Calculated properties

Crystal  Symmetry  Functional  Result
FeV₂O₁₀P₂  P2₁/c  HSE06  computed band gap 2.33 eV
Cd₃PtO₈B₂  C2/m  HSE06  computed band gap 3.38 eV
ordered Sn₀.₅Ge₀.₅F₃  Fm3̄m  r2SCAN  elastic tensor component C11 131 GPa; elastic tensor component C12 22.0 GPa; elastic tensor component C44 4.2 GPa
V₃CrNa₄O₈  C2/m  r²SCAN+U shifted to the HSE06 gap  refractive index (589 nm, 43° from c) 1.86; refractive index n at 10° from [100] (λ = 589 nm) 2.03; n (E ∥ b, λ = 589 nm) 2.24
GaNi₃Sc₄  R3̄m  r2SCAN  reflectance trough wavelength 690 nm; reflectivity at the bottom of the spectral dip 35 %
SnFe₈  I4/mmm  r2SCAN  density of electronic states at εF 0.69 per eV per atom
BiPt₈Sr₃  R3m  r2SCAN  Drude plasma energy ħΩ_p 3.20 eV; root mean square (RMS) electron velocity on the Fermi surface 3.88 ×10⁵ m/s; λ × ρ0 19.8 ×10⁻¹⁶ Ω m²; minimum plasma frequency 2.79 eV; maximum plasma frequency 3.39 eV; resistivity × MFP along the best axis 18.3 ×10⁻¹⁶ Ω m²
Li2PbTeO6  R3  r²SCAN shifted to the HSE06 gap  computed offset of the absorption onset above the band gap 0.36 eV; direct absorption onset at α = 10 μm⁻¹ 3.53 eV; optical absorption coefficient for vertical transitions at a wavelength of 589 nm 0.00 per μm; maximum theoretical PV efficiency for a 0.5-micrometer-thick absorber (direct absorption only) 6.7 %
PtMg₂BaGe  I4mm  r2SCAN  cell volume per atom 23.7 Å^3/atom
Mn₂YC₂  Fddd  r2SCAN  elastic tensor component C44 57.4 GPa; elastic tensor component C55 73.8 GPa; elastic tensor component C66 70.4 GPa
YIr3Si2  P6/mmm  r2SCAN  density of electronic states at εF 0.30 per eV per atom
ordered IrGa₀.₂₅Al₀.₇₅  P4/mmm  r2SCAN  shear modulus μ 107 GPa; elastic modulus (E) 281 GPa; Poisson's ratio 0.31; density 14.1 g/cc; incompressibility K 251 GPa; universal anisotropy index A^U 0.20
MgIrAsO6  P-31c  r2SCAN  computed band gap 0.00 eV
BaCmCl₅  C2/c  r²SCAN+rVV10  avg. Bader vol. (Ba) 26.0 Å³; Bader basin volume averaged over Cm sites 18.3 Å³; avg. Bader vol. (Cl) 27.6 Å³
Ni₆OF₁₁  Amm2  r²SCAN+U  electron DOS mass mde 4.2 m₀; electron effective density of states (Nc) at 300 K 2.1e+20 cm^-3; ΔE to next CB (same spin) 2.69 eV; spin splitting between the conduction band edges 3.27 eV; mh 2.2 m₀; hole DOS mass mdh 3.1 m₀
La₂C₂Se  C2/c  r2SCAN  elastic tensor component C44 25.6 GPa; elastic tensor component C55 42.9 GPa; elastic tensor component C66 62.3 GPa; elastic tensor component C15 -1.7 GPa; elastic tensor component C25 -19.0 GPa; elastic tensor component C35 19.2 GPa